Computed values

We ran GGA-PBEsol on Fe2P-type Pt2Ge and found that its E_form is -0.38 eV/atom.
We ran r²SCAN on tetragonal Cs1 Na2 Rb1 S2 in P4mm, tetragonal and found that its E_form is -1.30 eV/atom.
When KNa3Pt2H4 in P-4m2 is calculated with PET-OMAD-S (machine-learned potential), the E_form is -0.24 eV/atom.
When monoclinic F1 Rb1 Sn1 Te2 in P21/m, monoclinic is calculated with GGA-PBEsol, the E_form is -1.15 eV/atom.
We ran GGA-PBEsol on cubic Ba1 Sr1 Zn1 in F-43m, cubic and found that its E_form is 0.02 eV/atom.
When rhombohedral Ba1 In1 Rh2 in R-3m, rhombohedral is calculated with MS-PBEl, the E_form is -0.31 eV/atom.
We ran GGA-PBEsol on rhombohedral Bi1 Ga1 O6 Zn2 in R3, rhombohedral and found that its E_form is -1.34 eV/atom.
We ran r²SCAN+SOC on hexagonal N2 P1 Sn1 Zr4 in P-6m2, hexagonal and found that its E_form is -1.44 eV/atom.
When hexagonal In1 Rh3 in P63/mmc, hexagonal is calculated with r²SCAN, the E_form is -0.20 eV/atom.
When rhombohedral Al1 F6 Sc1 in R-3, rhombohedral is calculated with GGA-PBEsol, the E_form is -3.78 eV/atom.
We ran MS0 on MnCoPtAl in F-43m and found that its E_form is -0.84 eV/atom.
We ran LAK on Y2S in P4/nmm and found that its E_form is -1.48 eV/atom.
We ran PET-OMat-S (machine-learned potential) on orthorhombic ordered GaAs0.25Sb0.75 in Pmm2, orthorhombic and found that its E_form is -0.18 eV/atom.
When rhombohedral Ag6 Ca3 Ga2 Sr1 in R3m, rhombohedral is calculated with r²SCAN+SOC, the E_form is -0.30 eV/atom.
When In3PSb2 in P3m1 is calculated with r²SCAN+SOC, the E_form is -0.24 eV/atom.
When MgBeZn2S4 in P3m1 is calculated with LDA, the E_form is -1.07 eV/atom.
We ran HSE on tetragonal Ga2 V1 Zn1 in P4/mmm, tetragonal and found that its E_form is -0.18 eV/atom.
We ran GGA-PBEsol on tetragonal Ge1 Rb2 S4 Zn1 in I-42m, tetragonal and found that its E_form is -0.89 eV/atom.
When rhombohedral Au1 La1 Mn2 in R3m, rhombohedral is calculated with AM05 (remark: not the ground state; doubtful: it includes the strain energy of another functional's geometry), the E_form is 0.21 eV/atom.
When hexagonal Cu1 Sn1 Ta1 in P63/mmc, hexagonal is calculated with TM (remark: doubtful: it includes the strain energy of another functional's geometry), the E_form is 0.02 eV/atom.
We ran GGA-PBEsol on orthorhombic Ag2SO4 in Fddd and found that its E_form is -0.88 eV/atom. In the lab, Ag2SO4 (Fddd) shows a formation enthalpy of -715 kJ/mol (orthorhombic, 298 K).
We ran r²SCAN on monoclinic Nb2 S5 in P21/m, monoclinic (remark: doubtful: it includes the strain energy of another functional's geometry) and found that its E_form is -0.90 eV/atom.
When HgTlAlSeTe3 in P1 is calculated with AM05, the E_form is -0.27 eV/atom.
We ran r²SCAN+SOC on trigonal P2 Sb2 Ta1 Ti3 in P3m1, trigonal and found that its E_form is -0.88 eV/atom.